First-principles data

With PBEsol, we obtain for the (11-20) surface of YScAu2Ga2 in P-3m1 (8.8 Å film) a surface energy γ of 1.59 J/m2.
Calculations on Sb substituting for Te in a sheet of ZrTeS4 (1 in 6) with PBEsol (remark: doubtful) yield an energy of substitution of -0.47 eV.
With r2SCAN, we obtain for monoclinic VWSiC3 in #8 a density of states N(E) averaged over approximately E_F ± 0.4 eV of 0.401 states/eV per atom.
With r2SCAN, we obtain for the (11-20) surface plane of trigonal MgHgBeS3 in #156 (5.8 Å thick) an average nearest-neighbour interatomic distance of 2.235 Å, a slab thickness between the outermost nuclei of 4.488 Å and a shortest interatomic distance d_min of 2.027 Å.
Calculations on the (001) surface of Ti2Ge in P4/nmm (14.2 Å film) with HSE06 yield a density of states N(E) averaged over approximately E_F ± 0.2 eV of 0.492 states/eV per atom.
With HSE06, we obtain for Si substituting for Sb (site 4 of 5) in InSb5Te9 in P3m1 (20% Si) a calculated energy gap between occupied and unoccupied states of 0.000 eV.
Calculations on the (110) surface of NbCoGe in F-43m (14.0 Å film) with r2SCAN yield an average nearest-neighbour interatomic distance of 2.401 Å, a slab thickness between the outermost nuclei of 12.08 Å and a shortest interatomic distance d_min of 2.329 Å.
Calculations on the (10-10) surface plane of trigonal PtNi5 in #164 (8.9 Å thick) with MEAM (force field) yield a surface energy γ of 1.74 J/m2.
Calculations on a neutral Na vacancy defect (site 4 of 5) in monoclinic Na8Cu5O10 in #8 (46-atom supercell) with PBEsol yield a density of states N(E) averaged over approximately E_F ± 0.4 eV of 0.312 states/eV per atom, a spin polarization around the Fermi energy of 31.23 %, a net spin magnetic moment per cell of 4.339 μ_B and a max. atomic spin moment m_s of 0.334 μ_B.
Calculations on the (10-10) surface plane of hexagonal MgYRh in #189 (18.8 Å thick) with HSE06 yield a density of states N(E) averaged over approximately E_F ± 0.2 eV of 0.432 states/eV per atom.
Calculations on neutral interstitial Sb in orthorhombic Al8P6AsSb in #38 (32-atom supercell) with HSE06 (remark: doubtful: the cell, or its vacuum, may be too small for this result) yield a calculated maximum bandgap in the neighbourhood of the Fermi energy of 0.686 eV.
With WC, we obtain for the (010) surface plane of orthorhombic TiSiGe in #43 (10.8 Å thick) a density of states N(E) averaged over approximately E_F ± 0.2 eV of 0.694 states/eV per atom.